SevenNet-l3i5 (machine-learned potential) gives orthorhombic PbGe7 (space group Pmm2) a lowest optical phonon frequency at Γ (imaginary shown as negative) of 40.22 1/cm.

rigid-ion Morse (force field) predicts that rhombohedral ZnMgSi2O6 (space group R3) has a lowest optical phonon frequency at Γ (imaginary shown as negative) of 172.7 1/cm.

EAM (force field) predicts that WMo (space group Cmmm) (+2% biaxial strain in the (010) plane, other dimensions held) has a lowest optical phonon frequency at Γ (imaginary shown as negative) of 138.9 1/cm.

GFN1-xTB (tight binding) predicts that GaN (at 10 GPa) has a lowest optical phonon frequency at Γ (imaginary shown as negative) of 93.45 1/cm.

PET-OMat-S (machine-learned potential) gives monoclinic AlIn5N4P2 (space group Cm) a lowest optical phonon frequency at Γ (imaginary shown as negative) of 51.41 1/cm.

MACE-MPA-0 (machine-learned potential) gives tetragonal Mg2CaLi (space group P4/mmm) (+3.6% equibiaxial strain in (001)) a lowest optical phonon frequency at Γ (imaginary shown as negative) of 133.2 1/cm.

DFT-PBE gives a sheet of MnBr2 (+0.5% biaxial strain in its plane) a lowest optical phonon frequency at Γ (imaginary shown as negative) of 77.52 1/cm.

PET-OMat-S (machine-learned potential) predicts that monoclinic Ni4CoNb3Si4 (space group Pm) has a lowest optical phonon frequency at Γ (imaginary shown as negative) of 109.7 1/cm.